Computed values

## amorphous InGaZnO4 of low density (4.75 g/cm³), O atom (bonded to 1 Ga and 2 Zn; 3.96 Å from the defect) at interstitial H (charge -1; as H on metal; nearest metals Zn at 1.6 Å, Zn at 1.7 Å, Ga at 3.7 Å, In at 3.8 Å and Zn at 3.9 Å)
HSE06 on r2SCAN geometries results
remark: such values missed their lab check; a learned potential made the glass; usually not the lowest form at this charge; includes a lasting rearrangement of the glass
electric quadrupole coupling constant C_Q of the O-17 nucleus: 5.96 MHz

## amorphous Ga$_2$O$_3$, O atom (bonded to 3 Ga; 2.48 Å from the defect) at an O vacancy holding two H (charge +2; as one H on metal and a hydroxyl; the missing O was bonded to 3 Ga; nearest metals Ga at 1.8 Å, Ga at 1.8 Å, Ga at 2.6 Å, Ga at 3.1 Å and Ga at 3.5 Å)
r2SCAN meta-GGA results
remark: such values missed their lab check; a learned potential made the glass
electric quadrupole coupling constant C_Q of the O-17 nucleus: 5.77 MHz
electric-field-gradient (EFG) asymmetry η: 0.23